The neutral silicon vacancy (site 5 of 5) in Si5C in P2/m, no. 10 (periodic cell with 48 atoms) was studied in DFT (r2SCAN), where its average nearest-neighbor outward relaxation at the defect site equals -0.543 Å and its maximum atomic displacement in the host lattice equals 2.019 Å.

Platinum replacing nickel in Ti5Ni4P4 in P-1, no. 2 (1/8 substitution) was studied in DFT (PBEsol) (remark: doubtful: it relaxed to a cell whose proportions differ from the given one's by over 8%), where its DOS within ~0.4 eV of EF equals 0.666 states/eV per atom.

Oxygen replacing nitrogen in UNCl in P4/nmm, no. 129 (1/8 substitution) was studied in hybrid DFT (HSE06), where its net spin magnetic moment per cell equals 17 Bohr magnetons and its largest single-site spin moment (m_max) equals 1.724 Bohr magnetons.

Al3GaP2As2 in P-1, no. 2 was studied in DFT (r2SCAN), where its theoretical band gap Eg equals 0.7 eV.

Iron replacing cobalt (6-fold site) in Co2Al5 in P63/mmc, no. 194 (1/8 substitution) was studied in DFT-LDA, where its DOS within ~0.4 eV of EF equals 0.380 states/eV per atom.

Lead replacing strontium in B1 SrO (1/16 substitution) was studied in mBEEF, where its substitution energy E_sub equals 3.7 eV.

Within hybrid DFT (HSE06), a neutral gallium-on-scandium antisite defect in Y2ScGa6 in P-31m, no. 162 (periodic cell with 54 atoms) is found to have a DOS within ~0.4 eV of EF of 0.338 states/eV per atom.

Within mBEEF, an atomically thin sheet of HgBr2 in P-3m1, no. 164 (3 ML) is found to have an ionization potential of 7.5 eV.

Sc8Ni6InSn in P2/m, no. 10 was studied in hybrid DFT (HSE06), where its theoretical band gap Eg equals 0.0 eV.

Within DFT (r2SCAN), the (001) surface of FrVTe2 in C2/c, no. 15 (11.3 Å thick film) is found to have an avg. NN distance rNN of 2.945 Å, a film thickness t from the outermost nuclear positions of 10.81 Å and a shortest interatomic distance of 2.482 Å.

Within SevenNet-0 (machine-learned potential), the (110) surface of FePt2Zn in P4/mmm, no. 123 (5.9 Å thick film) is found to have a surface energy of 1.1 J m-2.

Within HISS, AgCu4Al3 in P3m1, no. 156 is found to have a theoretical band gap Eg of 0.0 eV.

Within r²SCAN+D3(BJ), the (11-20) surface of Cd2ZnS2Te in P3m1, no. 156 (6.2 Å thick film) is found to have an ionization potential of 5.8 eV.

HfTi3Nb2N6 in P4/mmm, no. 123 was studied in DFT (r2SCAN), where its unit-cell parameter a equals 3.085 Å and its lattice constant c equals 13.04 Å.

Within DFT (r2SCAN), the neutral boron vacancy (site 1 of 2) in InAl2B2As5 in P1, no. 1 (30-atom host supercell, chemical potentials taken from the elemental phases) (remark: doubtful) is found to have an E_form of 1.5 eV.

The (100) surface of SrZn3 in Pmmn, no. 59 (10.7 Å thick film) was studied in DFT (r2SCAN), where its vacuum work function equals 3.5 eV.